Simulation summary

crystal & space group & case & method & remark & surface energy γ [J/m2] & experiment \\
\hline
C40 VSi2 & - & (0001) face, 10.6 Å thick & RPBE & doubtful: it includes the strain energy of another functional's geometry & 1.98 & - \\
MoSi2-type Au2Al & I4/mmm & (001) surface, 17.5 Å film & r²SCAN & doubtful: it includes the strain energy of another functional's geometry & 1.30 & - \\
TiGeSi & C2/c & (001) surface, 6.5 Å film & GGA-PBE & - & 1.68 & - \\
K2PtSi2 & P-3m1 & (11-20) surface, 11.5 Å film & GGA-PBEsol & doubtful: it includes the strain energy of another functional's geometry & 0.20 & - \\
ordered PdGe0.5Si0.5 & Pmc21 & (0 1 0) face, 12.6 Å thick & r²SCAN & doubtful: it includes the strain energy of another functional's geometry & 1.60 & - \\
CrB-type YSi & - & (1 0 0) face, 6.4 Å thick & GGA-PBE & - & 1.61 & - \\
L12 ScAl3 & - & (1 1 1) face, 7.1 Å thick & r²SCAN & doubtful: it includes the strain energy of another functional's geometry & 1.37 & - \\
Cd3ZnS2Se2 & R3m & (11-20) surface, 4.1 Å film & PBE+D3 & doubtful: it includes the strain energy of another functional's geometry & 0.45 & - \\
FeSi-type RuSi & P213 & (0 0 1) face, 9.5 Å thick & GGA-PBEsol & doubtful: it includes the strain energy of another functional's geometry & 2.43 & - \\
Li2ScInO4 & I-4m2 & (1 0 0) face, 10.6 Å thick & r²SCAN & - & 0.96 & - \\
C40 NbSi2 & P6222 & (0001) face, 4.4 Å thick & GGA-PBEsol & - & 2.40 & - \\
orthorhombic FeSe2 & - & (1 0 0) face, 21.2 Å thick & GGA-PBEsol & - & 1.79 & - \\
InGaAs2 & P3m1 & (11-20) surface, 8.4 Å film & PET-OMat-S (machine-learned potential) & - & 0.39 & - \\
NiFe & C2/m & (1 0 0) face, 4.1 Å thick & GGA-PBEsol & - & 2.33 & - \\
HfTa2C3 & P-3m1 & (10-10) face, 8.3 Å thick & SevenNet-0 (machine-learned potential) & - & 3.41 & - \\
TaC & F-43m & (110) surface, 3.4 Å film & revPBE & doubtful: it includes the strain energy of another functional's geometry & 2.21 & TaC (phase not stated): mean surface energy = 1.29 J/m² (1373 K) \\
PbAs2O6 & P-31m & (11-20) face, 10.0 Å thick & GGA-PBE & - & 0.53 & - \\
YNbO4 & P21 & (1 0 0) face, 15.3 Å thick & GGA-PBEsol & - & 1.05 & - \\
α-quartz SiO2 & P3221 & (0001) face, 5.4 Å thick & RPBE & doubtful: it includes the strain energy of another functional's geometry & 2.07 & SiO2 (quartz, P3121): mean surface energy = 0.78 J/m² (powder) \\
NaCl-type CaSe & - & (1 1 0) face, 12.5 Å thick & MS2 & doubtful: it includes the strain energy of another functional's geometry & 0.88 & - \\
Pb2SnS2Se & Cm & (0 1 0) face, 8.5 Å thick & r²SCAN & doubtful: it includes the strain energy of another functional's geometry & 0.23 & - \\
NiAgCu2 & P-3m1 & (10-10) surface, 9.2 Å film & LDA & doubtful: it includes the strain energy of another functional's geometry & 1.59 & - \\
TiVO4 & Cmmm & (1 0 0) face, 12.9 Å thick & GGA-PBE & doubtful: it includes the strain energy of another functional's geometry & 0.25 & - \\
KNi2S2 & I4/mmm & (101) surface, 11.0 Å film & GGA-PBE & - & 0.32 & - \\